Ge4SSe3 (Pm), -1% uniaxial strain along [010] / PBE0 / calculated smallest direct gap 2.208 eV
monoclinic Al4 Ni7 Pt1 (Pm, #6) / EAM (force field) (remark: doubtful: it relaxed to a cell whose proportions differ from the given one's by over 8%) / average volume per atom 12.9 A^3/atom
Ca4Zn2As2BiSb (Cm) / PBEsol / average volume per atom 25.6 A^3/atom
tetragonal B1 Co1 Mg1 Pt2 (P4/mmm, #123) / RPA@r²SCAN / formation energy -0.34 eV atom⁻¹